Computed values

formula & space group & functional & remark & result & measured \\
\hline
ordered Sc$_{0.875}$Al$_{0.125}$N & R$\bar{3}$m, #166 & DFT-PBEsol & doubtful: it includes the strain energy of another functional's geometry & formation energy per atom -2.25 eV/atom & - \\
cubic MoC & Fm-3m & DFT (r2SCAN) & - & mean density of states in a window of roughly ±0.2 eV centred on E$_F$ 0.615 states/eV per atom; ⟨v$_F$⟩ 6.144 10⁵ m/s; polycrystalline shear modulus in the Voigt-Reuss-Hill approximation 171.8 GPa; Young's modulus E in the Hill approximation 442.8 GPa; C$_{11}$ 680.3 GPa; C$_{12}$ 183.2 GPa & - \\
paraelectric LiNbO3 & R-3c & DFT-PBE & - & calculated E$_{gap}$ 2.51 eV & LiNbO3 (trigonal, R3c): band gap 4.0 eV \\
Cd5 S5 Se1 Zn1 & P2, #3 & r²SCAN+rVV10 & - & conduction-band effective mass 0.14 mₑ & - \\